Simulation summary

BEEF-vdW gives the (100) facet of Y2ScIn2 (space group P4/mbm) (film thickness 3.9 Å) (remark: doubtful: it includes the strain energy of another functional's geometry) a γ_surf of 1.27 J m-2.

SevenNet-l3i5+D3(BJ) (machine-learned potential) gives the (001) facet of BaTeO4 (space group P21/c) (film thickness 6.8 Å) a γ_surf of 0.56 J m-2.

r2SCAN+SOC predicts that the (110) facet of AlBiS2 (space group P2/c) (film thickness 9.6 Å) (remark: doubtful: it includes the strain energy of another functional's geometry) has a γ_surf of 0.51 J m-2.

HSE06 gives the (10-10) facet of Y2ZrZn3 (space group P-3m1) (film thickness 16.8 Å) (remark: doubtful: it includes the strain energy of another functional's geometry) a γ_surf of 1.35 J m-2.

r2SCAN+D3(BJ) gives the (100) facet of MgIr8 (space group I4/mmm) (film thickness 8.2 Å) a γ_surf of 3.59 J m-2.

MS-B86bl gives the (101) surface of TiNb2Mo3 (space group P4/mmm) (12.0 Å film) (remark: doubtful: it includes the strain energy of another functional's geometry) a γ_surf of 2.83 J m-2.

r2SCAN predicts that the (100) surface of Ti2TaGe2 (space group P4/mbm) (13.5 Å film) has a γ_surf of 2.49 J m-2.

PBEsol gives the (101) facet of Hf5Te4 (space group I4/m) (film thickness 10.5 Å) a γ_surf of 1.35 J m-2.